{"formula": "AsBInN", "sg": "P3m1, No. 156", "xc": "rev-vdW-DF2", "density of states within about 0.2 eV of the Fermi level [states/eV per atom]": 0.377}
{"formula": "HfN3TiV", "sg": "I4mm, No. 107", "case": "-1% (001) biaxial strain", "xc": "DFT (PBEsol)", "density of states within about 0.2 eV of the Fermi level [states/eV per atom]": 0.482, "energy relative to the unstrained cell [meV/atom]": 4.706, "mean in-plane stress, positive in tension [GPa]": -7.731}
{"formula": "Ba2InBi", "sg": "Amm2", "xc": "revPBE+D3(BJ)", "density of states within about 0.2 eV of the Fermi level [states/eV per atom]": 0.620, "mean Fermi velocity [10⁵ m/s]": 3.130}
{"formula": "full-Heusler Co2MnSi", "case": "with the lattice vectors of Co2MnGa", "xc": "r2SCAN meta-GGA", "density of states within about 0.2 eV of the Fermi level [states/eV per atom]": 0.298, "mean Fermi velocity [10⁵ m/s]": 5.452, "spin polarisation near the Fermi level [%]": 94.73, "shear modulus (Hill average) [GPa]": 110.5, "Young's modulus (Hill average) [GPa]": 276.8, "elastic constant C11 [GPa]": 290.0}
{"formula": "Ba2N (dibarium nitride)", "sg": "R-3m, No. 166", "xc": "rev-vdW-DF2", "density of states within about 0.2 eV of the Fermi level [states/eV per atom]": 0.583, "mean Fermi velocity [10⁵ m/s]": 2.954}
{"formula": "TaTi", "sg": "P4/mmm, No. 123", "xc": "DFT-LDA", "density of states within about 0.2 eV of the Fermi level [states/eV per atom]": 1.534, "mean Fermi velocity [10⁵ m/s]": 3.683}
{"formula": "AgAuInPd", "sg": "F-43m, No. 216", "xc": "LDA (VWN)", "density of states within about 0.2 eV of the Fermi level [states/eV per atom]": 0.315, "mean Fermi velocity [10⁵ m/s]": 11.70}
{"formula": "PtRuTaTi", "sg": "Pmmm, No. 47", "xc": "DFT (PBEsol)", "density of states within about 0.2 eV of the Fermi level [states/eV per atom]": 0.976, "mean Fermi velocity [10⁵ m/s]": 4.342, "shear modulus (Hill average) [GPa]": 85.84, "Young's modulus (Hill average) [GPa]": 230.8, "Drude plasma energy (mean over directions) [eV]": 6.254, "resistivity times mean free path, ρλ (mean over directions) [10⁻¹⁶ Ω m²]": 6.434}
{"formula": "GeTa", "sg": "F-43m, No. 216", "xc": "r2SCAN meta-GGA", "density of states within about 0.2 eV of the Fermi level [states/eV per atom]": 0.685, "mean Fermi velocity [10⁵ m/s]": 4.367}
{"formula": "N3NbZr2", "sg": "I4/mmm, No. 139", "case": "under uniaxial strain of +1% in the [001] direction", "xc": "DFT (PBEsol)", "density of states within about 0.2 eV of the Fermi level [states/eV per atom]": 0.403}
{"formula": "ordered ReS1.5Se0.5", "case": "2D sheet", "xc": "DFT (PBEsol)", "density of states within about 0.2 eV of the Fermi level [states/eV per atom]": 0.249}
{"formula": "fluorite-type Ga2Pt", "case": "with the lattice vectors of PtAl2", "xc": "rSCAN", "density of states within about 0.2 eV of the Fermi level [states/eV per atom]": 0.346, "mean Fermi velocity [10⁵ m/s]": 11.56}